Simulation summary

According to r2SCAN, In4SbBi3 (Pmma, #51) (Pmma site ordering, fraction of unlike pairs = 50%) (remark: doubtful: it relaxed to a cell whose proportions differ from the given one's by over 8%) has a mean atomic volume of 31.4 Å³ per atom.
According to optB88-vdW, Li3PS4 (I-42m, #121) (remark: without LO-TO splitting) has an ω_max(Γ) of 507 cm-1.